Calculated properties

Ba(NO3)Cl(001) surface in Pnma, top layer O, then N, from the bulk band edges
functional: HSE06 hybrid DFT
electron affinity: 2.87 eV

Ba(SCN)2(11-1) surface in C2/c, top layer S, then C, from the bulk band edges
functional: r2SCAN meta-GGA
electron affinity: 2.30 eV

YScO3 in R-3, (0001) surface, ending in Y over 3 O, from the bulk band edges
functional: HSE06 hybrid DFT
electron affinity: -1.60 eV

Ba3Te4O11(001) surface in P-1, top layer Te, then BaO3, from the bulk band edges
functional: r2SCAN meta-GGA
electron affinity: 1.50 eV

CaMg3(CO3)4(10-11) surface in R32, top layer O, then O and Mg, from the bulk band edges
functional: r2SCAN meta-GGA
electron affinity: 1.46 eV

InMoO4 in P21/c, (100) surface, ending in O over Mo, from the bulk band edges
functional: r²SCAN+U
electron affinity: 6.46 eV

CuWO3F2(001) surface in P21/m, top layer a half layer of Cu, then 2 F, from the bulk band edges
functional: HSE06 hybrid DFT
electron affinity: 5.13 eV

RbGd2CuSe4(001) surface in Cmcm, top layer Se, then Gd, from the bulk band edges
functional: r²SCAN+rVV10
electron affinity: 4.01 eV

Ti3SnO8(011) surface in Immm, top layer 2 O, then 2 Ti, from the bulk band edges
functional: HSE06 hybrid DFT
electron affinity: 5.21 eV

Ca5Se4S(001) surface in Immm, top layer a half layer of CaSe, then CaSe, CaSe and CaSe, from the bulk band edges
functional: r²SCAN+rVV10
electron affinity: 2.58 eV

SnGe2Si(001) surface in I-42d, top layer a half layer of Ge, then SnSi, from the bulk band edges
functional: r2SCAN meta-GGA
electron affinity: 3.90 eV

Mg3BiSb(10-11) surface in P3m1, top layer Mg, then Bi, from the bulk band edges
functional: HSE06 hybrid DFT
electron affinity: 3.30 eV